Compound & Space group & Case & Functional & Remark & Result \\
\hline
V$_{4}$GeSn$_{3}$ & Cm & - & MACE-MPA-0 (machine-learned potential) & - & wavenumber of the lowest-lying optical phonon at the Brillouin zone centre (negative if imaginary) -35.96 cm^-1 \\
Cd$_{3}$SeTe$_{2}$ & P6$_{3}$mc & - & SevenNet-l3i5 (machine-learned potential) & - & wavenumber of the lowest-lying optical phonon at the Brillouin zone centre (negative if imaginary) 17.97 cm^-1 \\
phosphorus & - & 2D sheet & r2SCAN & - & wavenumber of the lowest-lying optical phonon at the Brillouin zone centre (negative if imaginary) 441.7 cm^-1 \\
HfTiN2 & Pmmn & - & r2SCAN & - & wavenumber of the lowest-lying optical phonon at the Brillouin zone centre (negative if imaginary) 151.3 cm^-1 \\
SiSH$_{2}$ & P4/mmm & - & rev-vdW-DF2 & - & wavenumber of the lowest-lying optical phonon at the Brillouin zone centre (negative if imaginary) -111.9 cm^-1 \\
CdZnSe$_{2}$ & R3m & - & Stillinger-Weber (force field) & - & wavenumber of the lowest-lying optical phonon at the Brillouin zone centre (negative if imaginary) 73.70 cm^-1 \\
BaPbHf2O6 & Amm2 & - & LDA & - & wavenumber of the lowest-lying optical phonon at the Brillouin zone centre (negative if imaginary) -33.17 cm^-1 \\
Fe$_{8}$Co$_{5}$Pd$_{3}$ & Cmm2 & - & EAM (force field) & doubtful: it relaxed to a cell whose proportions differ from the given one's by over 8% & wavenumber of the lowest-lying optical phonon at the Brillouin zone centre (negative if imaginary) 55.87 cm^-1 \\
sodium tungstate & Cmcm & - & r2SCAN & - & wavenumber of the lowest-lying optical phonon at the Brillouin zone centre (negative if imaginary) 29.80 cm^-1 \\
CdHgTe$_{2}$ & P3m1 & -2% isotropic strain within the (0001) plane & Stillinger-Weber (force field) & - & wavenumber of the lowest-lying optical phonon at the Brillouin zone centre (negative if imaginary) 45.32 cm^-1 \\
In7P6As & Cm & - & PBEsol & - & wavenumber of the lowest-lying optical phonon at the Brillouin zone centre (negative if imaginary) 47.70 cm^-1 \\
calcite-type aluminum orthoborate & - & - & PBEsol & - & wavenumber of the lowest-lying optical phonon at the Brillouin zone centre (negative if imaginary) 314.1 cm^-1; average high-frequency dielectric constant 3.250; long-wavelength refractive index n$_{∞}$ averaged over polarisation directions 1.803; signed birefringence (n$_{ε}$ − n$_{ω}$) -0.081 \\